1. polar Pca2₁ ZrO2 with cation-site Y and anion-site Cl fractions of 6.25% and 3.12% respectively, stress-free, one quasi-random Zr30Y2O62Cl2 cell, single domain, axis 1 the long one and 3 along the polarization as counted from fluorite: DFT-LDA (remark: not checked against measurements) piezoelectric coefficient e33 -2.06 C m⁻², piezoelectric coefficient e31 -1.23 C m⁻², piezoelectric coefficient e32 -1.85 C m⁻², piezoelectric coefficient e15 -0.18 C m⁻², piezoelectric coefficient e24 0.70 C m⁻²